First-principles data

When Ni4Zn8In (space group I4/mmm) is calculated with r2SCAN, the imaginary part of the interband dielectric function at 3 eV is 19 and the imaginary part of the interband dielectric function at 5 eV is 5.1.

We ran r2SCAN+rVV10 on La6PdSe5 (space group No. 12) and found that its imaginary part of the interband dielectric function at 0.5 eV is 53, its imaginary part of the interband dielectric function at 0.75 eV is 46, its imaginary part of the interband dielectric function at 1 eV is 36, its imaginary part of the interband dielectric function at 1.25 eV is 16, its imaginary part of the interband dielectric function at 1.5 eV is 6.8 and its imaginary part of the interband dielectric function at 2 eV is 2.8.

When FeNi3 (space group No. 47) is calculated with r2SCAN, the imaginary part of the interband dielectric function at 0.5 eV is 29, the imaginary part of the interband dielectric function at 0.75 eV is 22, the imaginary part of the interband dielectric function at 1 eV is 28, the imaginary part of the interband dielectric function at 1.25 eV is 32, the imaginary part of the interband dielectric function at 1.5 eV is 30 and the imaginary part of the interband dielectric function at 2 eV is 28.

We ran r2SCAN on Ca2AgSn (space group No. 123) and found that its imaginary part of the interband dielectric function at 3 eV is 8.5 and its imaginary part of the interband dielectric function at 5 eV is 3.8.